Computed values

We ran RPBE on O diffusion along the Σ7 (321)[-111] symmetric tilt grain boundary in bcc Mo (remark: the same calculation in r2SCAN missed its lab check; the path in the bulk is nearly flat, and its top is unsure) and found that its activation energy in the easiest direction minus the bulk value is 0.34 eV and its ΔQ + E_seg for the direction of lowest activation energy, with ΔQ = Q_gb − Q_bulk is -1.89 eV.